HSE06+D3 run on As15Te2S16Br15 (P1) finished: formation energy = -0.25 eV per atom
r2SCAN+rVV10 run on ordered WTe0.5Se1.5 (P63/mmc) finished: formation energy = -0.47 eV per atom
DFT (r2SCAN) run on hafnium titanium oxide (HfTi2O3) (P-62m) finished: net magnetic moment μ = 0.00 Bohr magnetons per atom
r2SCAN+rVV10 run on PtSnGe2As4(102) (I-42m) finished: specific surface energy = 0.45 J/m2
DFT (r2SCAN) run on copper tantalum selenide (CuTa2Se4) (Pmn21) finished: computed bandgap energy = 0.00 eV
DFT (r2SCAN) run on bismuth aluminum oxide (BiAlO4) (I41md) finished: net magnetic moment μ = 0.00 Bohr magnetons per atom
DFT (r2SCAN) run on La2Pt4Ge3P (Pm) finished: formation energy = -1.06 eV per atom
DFT (r2SCAN) run on U2Zr7C5N4 (Immm) finished: volume = 13.1 Å^3/atom
DFT (r2SCAN) run on PbFCl-type yttrium fluorosulfide finished: shear modulus μ = 61 GPa, Young's modulus E = 155 GPa
hybrid DFT (HSE06) run on vanadium sulfide (V7S8) (P-1) finished: computed bandgap energy = 1.39 eV
DFT (r2SCAN) run on ditungsten trinitride (R-3m) finished: net magnetic moment μ = 0.00 Bohr magnetons per atom
DFT (r2SCAN) run on V2Fe intermetallic (I4/mmm), dilute-limit Cu incorporation finished: Cu solution enthalpy = 0.73 eV, enthalpy of solution of Cu at saturation = 0.73 eV, volume change per Cu solute atom = -1.1 Å3, excess of the dissolution enthalpy at saturation over its element-referenced value = 0.00 eV
HSEsol run on SrIn2Se2S2 (Cccm) finished: computed E_g^dir = 2.96 eV, computed band gap in the presence of spin-orbit coupling = 2.88 eV, ρ = 4.76 g/cm³, energy relative to the most stable decomposition products = 12 meV atom⁻¹
DFT (r2SCAN) run on Ti2BC (C2/m) finished: B_0 = 208 GPa
DFT (r2SCAN) run on CaBiZnVO6 (P21/m), (20-1) surface finished: specific surface energy = 0.60 J/m2
DFT (r2SCAN) run on tungsten molybdenum boride (WMo2B2) (Pmmn) finished: volume = 11.4 Å^3/atom
hybrid DFT (HSE06) run on Si2(CN2)N2 (Aea2) finished: computed E_g^dir = 5.82 eV
DFT (r2SCAN) run on Y2AcSe4 (Cmcm) finished: formation energy = -2.23 eV per atom
a learned potential, on slabs that it relaxed and DFT didn't run on sodium magnesium aluminum boride (NaMg2AlB4) (P63/mmc), face: (0 0 1) finished: area-weighted surface energy of the Wulff shape (MLIP-relaxed slabs, no DFT relaxation) = 0.93 J/m2, fractional contribution of the dominant facet family to the Wulff surface area, using MLFF-relaxed rather than DFT-relaxed slabs = 46 %, equilibrium crystal shape (ECS) flatness (slabs relaxed by ML potential, not DFT) = 2.45, Wulff shape elongation (MLIP-relaxed slabs, no DFT relaxation) = 1, equilibrium morphology sphericity (slabs optimised by ML potential, not by DFT) = 0.82, Wulff area fraction of {001} from slabs relaxed with a machine-learned potential and not with DFT = 46 %
DFT (r2SCAN) run on LaNb2O6 (Pmma), (101) surface finished: specific surface energy = 0.99 J/m2
r2SCAN+rVV10 run on KNaMgSnSe4 (P422) finished: shear modulus μ = 15 GPa, Young's modulus E = 39 GPa
DFT (r2SCAN) run on Ir6Pt2B8Br3 (P-1) finished: volume = 18.9 Å^3/atom
hybrid DFT (HSE06) run on NaAg2CuHf2O6 (C2/m) finished: computed bandgap energy = 2.57 eV
hybrid DFT (HSE06) run on thallium beryllium aluminum oxide (TlBeAlO4) (Pnma) finished: computed bandgap energy = 2.84 eV